Q: What does MACE-MPA-0 (machine-learned potential) give for ZnBaSi (P6_3/mmc)?
A: The bulk modulus is 44 GPa.

Q: What does PET-OMat-S (machine-learned potential) give for V3TiC2N2 (P-6m2)?
A: The bulk modulus is 294 GPa.

Task: estimate the EAM (force field) result for CoPd7 (Fm-3m).
Answer: bulk modulus 202 GPa

Q: What does SevenNet-0 (machine-learned potential) give for TaCd2N3 (C2/m)?
A: The bulk modulus is 112 GPa.

Q: What does DFT-r2SCAN give for Ni4Pt3Fe4Mn (Pmmm)?
A: The bulk modulus is 195 GPa.

Task: estimate the PET-OMat-S (machine-learned potential) result for Co3Ta (Pmmn).
Answer: bulk modulus 220 GPa

Task: estimate the PET-OMat-S (machine-learned potential) result for Ga4Al4Sb5As3 (P3m1).
Answer: bulk modulus 51 GPa

Task: estimate the PET-MAD-S 1.6 (machine-learned potential) result for V2Nb2C3N (R-3m).
Answer: bulk modulus 250 GPa

Q: What does DFT-PBEsol give for Fe2SmC2 (I4/mmm)?
A: The bulk modulus is 143 GPa.

Q: What does DFT-PBEsol give for tricalcium diarsenide (Ca3As2) (P6_3/mmc)?
A: The bulk modulus is 38 GPa.

Task: estimate the DFT-PBEsol result for AlAgRu3Mo3 (Pmm2).
Answer: bulk modulus 240 GPa

Q: What does DFT-PBEsol give for TlNaO (Pmmn)?
A: The bulk modulus is 27 GPa.

Q: What does DFT-PBEsol give for Tl5Cu (P4/mmm)?
A: The bulk modulus is 42 GPa.

Q: What does MACE-MPA-0 (machine-learned potential) give for Ni3CoGe2Si2 (Pm)?
A: The bulk modulus is 155 GPa.

Q: What does vdW-DF2 give for W2VTa (Fm-3m)?
A: The bulk modulus is 217 GPa.

Task: estimate the DFT-PBEsol result for Ti3SiO (Pm-3m).
Answer: bulk modulus 181 GPa